DFT results

Compound & Symmetry & Theory & Remark & Result \\
\hline
Cmcm CrB(010)/P2$_{1}$/c Pb$_{2}$O$_{3}$(10$\bar{1}$) Schottky contact & - & r2SCAN+rVV10 with HSE06 band edges & this method failed a lab check: a barrier's change between two metals on one substrate & Φ$_{Bn}$ 0.164 eV; Φ$_{Bp}$ 1.82 eV \\
Zr$_{3}$Bi on an a-HfO$_{2}$ substrate & - & r2SCAN & a learned potential made the glass; this method failed a lab check: effective work function on HfO₂ & metal gate effective work function 3.56 eV \\
interface of ZnO with Mg$_{0.25}$Cd$_{0.125}$Zn$_{0.625}$O, pseudomorphic on GaN(10$\bar{1}$0) & - & HSE06 with spin–orbit coupling & this method failed a lab check: barrier for holes & ΔE$_{v}$ (ZnO relative to Mg$_{0.25}$Cd$_{0.125}$Zn$_{0.625}$O) 0.234 eV \\
calcium zinc oxysulfide & P6$_{3}$mc & an estimate of the branch point (r2SCAN) & - & charge neutrality level above the VBM 1.96 eV \\
Fm$\bar{3}$m Pt(110)/I$\bar{4}$2d CuGaSe$_{2}$(110) junction & - & r2SCAN+rVV10 & this method failed a lab check: work of separation & work of separation 2.28 J m-2 \\
Pm$\bar{3}$m ScAl$_{3}$(100)/C2/m Lu$_{2}$Si$_{2}$O$_{7}$(110) junction & - & r2SCAN+rVV10 & - & smallest cross-interface atomic separation 2.20 angstrom; interface dipole 0.820 eV \\
Pm$\bar{3}$m VIr$_{3}$(110)/F$\bar{4}$3m ErNiSb(110) junction & - & r2SCAN+rVV10 & - & smallest cross-interface atomic separation 2.48 angstrom; interface dipole 0.989 eV \\
Fm$\bar{3}$m RbH(100) on a Fm$\bar{3}$m CsF(100) substrate & - & r2SCAN+rVV10 with HSE06 band edges & - & ΔE$_{v}$ (RbH relative to CsF) 3.45 eV; ΔE$_{c}$ (RbH relative to CsF) 0.00764 eV \\